Simulation summary

Ag2HgSiTe4 [I-42m], gap: HSE06, wavelength: 589, thickness: 500 by r2SCAN with independent particles and HSE06's gap, where absorption reaches 1 per μm -> photon energy at which absorption reaches 1 per μm 0.86 eV